When the Ta + Hg system (two neutral atoms in free space) (state: lowest found, energy reference: free atoms) is calculated with scalar-relativistic PBE0 (remark: not checked against measurements; lacks spin-orbit coupling, which matters here), the two-body interaction energy at 1.2 Å separation is 129.3 eV, the two-body interaction energy at 1.3 Å separation is 84.27 eV, the two-body interaction energy at 1.4 Å separation is 55.61 eV, the two-body interaction energy at 1.5 Å separation is 37.03 eV, the two-body interaction energy at 1.6 Å separation is 24.76 eV and the two-body interaction energy at 1.8 Å separation is 11.02 eV.